Within hybrid DFT (HSE06), a regular Ge-Ge bond with an added F atom near the nitrided GeO2/Ge(001) interface (1.1 Å into the Ge from interface 2) (remark: one site in one model; one charge is only metastable; this method missed its lab check) is found to have an E(+1/0) − EV, with EV of Ge of 0.78 eV. interstitial hydrogen near the Al2O3/Ge(001) heterointerface (0.9 Å into the amorphous Al2O3 from interface 1, the upper (001) face of Ge against Al2O3, bonded to 1 O at charge +1, bonded to 1 O at charge -1) was studied in DFT (r2SCAN) (remark: one site in one model; one charge is only metastable; includes a wider rearrangement of the stack; the H stays a proton, with its electrons on the stack's own atoms; the same calculation in HSE06 missed its lab check), where its E(+1/0) − EV, with EV of Ge equals 0.38 eV and its E(0/-1) − EV, with EV of Ge equals -0.02 eV.